DFT results

Crystal  Space group  System  Theory  Remark  Theoretical E_g [eV]  experiment
tetragonal HfAg  P4/nmm  -  HSE06  -  0.00  -
trigonal Mg2Al2Se5  P-3m1  [1-100]–[0001] shear strain: +1.5%  PBE0  -  2.87  -
BaMg3Ge8O20  Pm  -  HSE06  -  4.19  -
orthorhombic tridymite (SiO2)  C2221  +2.4% biaxial strain in the (010) plane, other dimensions held  DSH  -  10.59  unstrained SiO2 (amorphous, fused silica): band gap = 8.9 eV
monoclinic C5H4N2O2  P21/m  -  HSE06+D3(BJ)  -  4.35  -
orthorhombic YPb2  Cmcm  -  AM05  -  0.00  -
monoclinic HfVS3Se  Pm  -  HSE06  doubtful  0.22  -
monoclinic Tl2H4AsPO8  C2  -  PBEsol  -  4.06  -
trigonal Mg2SiO4  P-3m1  (0001) in-plane biaxial strain of -1.6%  r2SCANh  -  6.67  unstrained Mg2SiO4 (forsterite, Pnma): optical gap = 7.5 eV (single crystal, onset of absorption, possibly excitonic, band gap may be higher, optical transmission)
monoclinic AlSiTe3  C2/m  using the InSiTe3 cell parameters  LDA  -  0.83  -
tetragonal Ga2Se2Te  I41md  -  r2SCAN+D3(BJ)  -  2.15  -
cubic Ag3SO4F  P-43m  under biaxial strain of -3.6% in the (001) plane, other dimensions fixed  LDA  -  0.48  -